First-principles data

crystal; space group; case; theory; remark; result
Cu3In5Al; P3m1, #156; -; MACE-MPA-0 (machine-learned potential); -; enthalpy of formation 0.00 eV/atom
Al3P2As; P3m1, #156; -; LDA; -; enthalpy of formation -0.56 eV/atom
In3Al3P3Sb2As; Amm2, #38; -; r2SCAN; -; enthalpy of formation -0.40 eV/atom
MgZn2-type W2Ni3Si; -; -1% axial strain in the [0001] direction; r2SCAN+rVV10; -; mean atomic volume 11.8 Å^3/atom
FeMn2SnO6; R3; -; PBE; "not the ground state; doubtful"; enthalpy of formation -1.37 eV/atom
V4AlSe8; F-43m, #216; in the V4AlS8 lattice; PBEsol; -; calculated band gap Eg 0.00 eV
RhCu2; P-3m1; on the lattice of RhCo2; PBEsol; -; "mean nearest-neighbor separation 2.491 Å; mean distance d_avg of the 12 nearest atoms from the Cu site 2.540 Å"
ordered Hf0.2Ti0.8N; R-3m, #166; -; LDA; -; density of states within about 0.2 eV of the Fermi energy 0.414 states/eV per atom
Ni4GeSi3; Pm; +0.75% shear strain between [100] and [001]; PBE; -; "density of states within about 0.2 eV of the Fermi energy 0.300 states/eV per atom; elastic strain energy 0.276 meV/atom; tangential stress 0.933 GPa"
Al3PAs2; P3m1, #156; in the Ga3PAs2 lattice; PBEsol; -; calculated lowest direct bandgap 2.185 eV
Ti2NbN3; C2/m, #12; -; LDA; -; "lattice parameter a 15.66 Å; lattice parameter b 2.990 Å; lattice parameter c 5.173 Å; volumetric mass density 6.701 g/cm3; mean nearest-neighbor separation 2.103 Å"
CsO3Cl; Pnma; +3.6% biaxial strain in the (001) plane; PET-OMat-S (machine-learned potential); -; "elastic strain energy 2.417 meV/atom; average in-plane normal stress (+ tensile, − compressive) 0.390 GPa"
K2NaBiF6; P4/mmm, #123; -; HSE06@PBE; -; calculated band gap Eg 4.50 eV
Ag2CuAl; P4/mmm, #123; at p = 8 GPa; EAM (force field); -; mean atomic volume 14.9 Å^3/atom
TaNbC; P-3m1, #164; (11-20) biaxial strain, ε = -0.75%; PBE; -; "elastic strain energy 2.152 meV/atom; average in-plane normal stress (+ tensile, − compressive) -3.438 GPa"
Cu5ZnO6; P-3m1, #164; -; PBEsol; -; density of states within about 0.4 eV of the Fermi energy 0.689 states/eV per atom
Sr6N2PSb; P4/mmm, #123; -; PBEsol; -; mean atomic volume 26.2 Å^3/atom
ScGeSbTe4; F222, #22; -; PBE; -; calculated band gap Eg 0.00 eV
GeTiO3; Amm2, #38; at p = 16 GPa; PBE; -; "lattice parameter a 3.711 Å; lattice parameter b 5.424 Å; lattice parameter c 5.533 Å; volumetric mass density 5.025 g/cm3; mean nearest-neighbor separation 1.851 Å; min. Ge–1NN distance 1.939 Å"
SiSSe; P3m1, #156; -; rev-vdW-DF2; -; "C33 35.23 GPa; C44 10.81 GPa"
CsRbSnBrI5; Imm2, #44; -; PBEsol; -; enthalpy of formation -1.15 eV/atom
ZrWMnOs; I-4m2, #119; -; PW91; -; net magnetization 0.00 μB/atom
cubic lead titanate; Pm-3m, #221; -; PBE0; -; calculated lowest direct bandgap 3.420 eV
NiAl3; R-3m; -1.5% biaxial strain in the (0001) plane; EAM (force field); -; "elastic strain energy 4.183 meV/atom; average in-plane normal stress (+ tensile, − compressive) -3.343 GPa"